Calculated properties

hexagonal WS₂ (tungsten(IV) sulfide) (space group P6₃/mmc), uniaxial strain ∥ [1-100]: +0.75%; PBE+D3(BJ); avg. transverse strain εT -0.126 %
orthorhombic In₂GaP₃ (space group Imm2), uniaxial strain ∥ [010]: +0.8%; GGA-PBEsol; electron effective mass m* 0.06 m_0
tetragonal Hf₂Si₂PI (space group P4mm); GGA-PBE; polycrystalline shear modulus in the Voigt-Reuss-Hill approximation 44.79 GPa; E_Hill 105.2 GPa; elastic stiffness c11 198.6 GPa; elastic stiffness c12 45.85 GPa; elastic stiffness c13 27.92 GPa; elastic stiffness c33 37.85 GPa
tetragonal LiSbZr₂O₆ (space group P4/mmm); AM05; calculated band gap Eg 1.5 eV
monoclinic Al₂GeSiO₇ (space group Cm); r²SCAN; average volume per atom 10 Å³ per atom
rock-salt cadmium(II) telluride (space group Fm-3m), biaxial ε∥ = +0.5%, (001) plane; DFT-LDA (remark: doubtful: it includes the strain energy of another functional's geometry); strain-induced change in total energy 2.224 meV atom⁻¹
monoclinic ZrSnTe₄ (space group P2/m); PBE+D3(BJ); average volume per atom 30 Å³ per atom
monoclinic Cu₂H₂OS (space group Pm), uniaxial strain ∥ [010]: -1.6%; GGA-PBE; avg. transverse strain εT 0.757 %